Computed values

LDA run on monoclinic C₁₈H₈N₄O₂ (space group C2/m, #12) finished: hole mass (harmonic mean over directions) = 1.629 m_e
PBEsol run on rhombohedral CuGaSi₂O₆ (space group R3, #146), at 20 GPa (remark: doubtful) finished: hole mass (harmonic mean over directions) = 3.791 m_e